First-principles data

K2NpMoO6 (space group I4/mmm) | r2SCAN+U | average atomic basin volume of potassium from Bader analysis: 16.6 Å^3 | average atomic basin volume of neptunium from Bader analysis: 13.9 Å^3 | average atomic basin volume of molybdenum from Bader analysis: 10.4 Å^3 | average atomic basin volume of oxygen from Bader analysis: 13.5 Å^3
CaAuAl (space group Pnma) | DFT (r2SCAN) | average atomic basin volume of calcium from Bader analysis: 13.9 Å^3 | average atomic basin volume of gold from Bader analysis: 36.9 Å^3 | average atomic basin volume of aluminum from Bader analysis: 13.0 Å^3
BaSn6Sr2 (space group P6/mmm) | DFT (r2SCAN) | average atomic basin volume of barium from Bader analysis: 29.7 Å^3 | average atomic basin volume of strontium from Bader analysis: 22.6 Å^3 | average atomic basin volume of tin from Bader analysis: 38.7 Å^3
IK2LaO6 (space group Fm-3m) | DFT (r2SCAN) | average atomic basin volume of potassium from Bader analysis: 18.2 Å^3 | average atomic basin volume of lanthanum from Bader analysis: 18.2 Å^3 | average atomic basin volume of iodine from Bader analysis: 8.3 Å^3 | average atomic basin volume of oxygen from Bader analysis: 15.0 Å^3
C2Hf4PSi (space group P-6m2) | DFT (r2SCAN) | average atomic basin volume of hafnium from Bader analysis: 12.5 Å^3 | average atomic basin volume of silicon from Bader analysis: 23.1 Å^3 | average atomic basin volume of carbon from Bader analysis: 14.4 Å^3 | average atomic basin volume of phosphorus from Bader analysis: 20.6 Å^3
MnSb2O6 (space group C2/m) | r2SCAN+U | average atomic basin volume of manganese from Bader analysis: 9.2 Å^3 | average atomic basin volume of antimony from Bader analysis: 9.5 Å^3 | average atomic basin volume of oxygen from Bader analysis: 13.1 Å^3
CoGeNiO4 (space group Imma) | r2SCAN+U | average atomic basin volume of nickel from Bader analysis: 8.4 Å^3 | average atomic basin volume of cobalt from Bader analysis: 8.5 Å^3 | average atomic basin volume of germanium from Bader analysis: 7.9 Å^3 | average atomic basin volume of oxygen from Bader analysis: 11.6 Å^3
Ag4Ga4Mg5 (space group I4/m) | DFT (r2SCAN) | average atomic basin volume of magnesium from Bader analysis: 7.7 Å^3 | average atomic basin volume of silver from Bader analysis: 32.7 Å^3 | average atomic basin volume of gallium from Bader analysis: 19.3 Å^3
O5V2 (space group Cmcm) | r2SCAN+rVV10 | average atomic basin volume of vanadium from Bader analysis: 7.3 Å^3 | average atomic basin volume of oxygen from Bader analysis: 16.4 Å^3
Co2O3 (space group R-3) | r2SCAN+U | average atomic basin volume of cobalt from Bader analysis: 7.3 Å^3 | average atomic basin volume of oxygen from Bader analysis: 10.2 Å^3
As2GeZn (space group P-4m2) | DFT (r2SCAN) | average atomic basin volume of zinc from Bader analysis: 15.6 Å^3 | average atomic basin volume of germanium from Bader analysis: 19.7 Å^3 | average atomic basin volume of arsenic from Bader analysis: 27.4 Å^3
β-Li3N (space group P63/mmc) | DFT (r2SCAN) | average atomic basin volume of lithium from Bader analysis: 3.1 Å^3 | average atomic basin volume of nitrogen from Bader analysis: 24.3 Å^3
Au3Ba6N2 (space group I4/mmm) | DFT (r2SCAN) | average atomic basin volume of barium from Bader analysis: 30.8 Å^3 | average atomic basin volume of gold from Bader analysis: 47.3 Å^3 | average atomic basin volume of nitrogen from Bader analysis: 21.7 Å^3
LiNSnSr (space group I4mm) | DFT (r2SCAN) | average atomic basin volume of lithium from Bader analysis: 3.8 Å^3 | average atomic basin volume of strontium from Bader analysis: 18.3 Å^3 | average atomic basin volume of tin from Bader analysis: 37.9 Å^3 | average atomic basin volume of nitrogen from Bader analysis: 19.6 Å^3
AlIn5Sr6 (space group Cmmm) | DFT (r2SCAN) | average atomic basin volume of strontium from Bader analysis: 21.8 Å^3 | average atomic basin volume of indium from Bader analysis: 44.4 Å^3 | average atomic basin volume of aluminum from Bader analysis: 42.2 Å^3
SiTi3 (space group I4/mmm) | DFT (r2SCAN) | average atomic basin volume of titanium from Bader analysis: 13.2 Å^3 | average atomic basin volume of silicon from Bader analysis: 23.0 Å^3